- free-standing Hf0.5Zr0.5O2 slab (parent phase: tetragonal P42/nmc, orientation: (100), cation layers: 8), indexed on a 3.6 × 3.6 × 5.2 Å cell, Hf and Zr in alternate planes, with 3 × (O replaced by 2 F) on each face per 37 Å² cell: r²SCAN+rVV10 (remark: not checked against measurements; it may have no barrier to the lower form; rough, as the bare film leaves this phase; only metastable) ΔE_rxn per O exchanged for 2 F (clean-slab reference, HF consumed, H2O formed, negative if favored) -1.837 eV
- isolated slab with 3 metal-atom layers built from bulk ferroelectric Pca21 ZrO2 in the (001) orientation, polar axis c, with 1 × (OH⁻ added on the positive face and H⁺ added on the negative face) per 27 Å² cell: one-shot HSE06 on r²SCAN+rVV10 orbitals and geometries (remark: not checked against measurements; rough, as the bare film leaves this phase) E_ads per charge pair put on the faces of the bare film by taking up H2O (negative if favourable) -0.332 eV
- isolated slab with 6 metal-atom layers built from bulk ferroelectric Pca21 HfO2 in the (001) orientation, polar axis c, with 2 H2O taken up on each face and 1 × (H⁺ taken off on the positive face and H⁺ added on the negative face) per 26 Å² cell: r²SCAN+rVV10 (remark: not checked against measurements; rough, as the bare film leaves this phase) H2O uptake energy per cell with respect to the clean slab (negative values favor uptake) -6.779 eV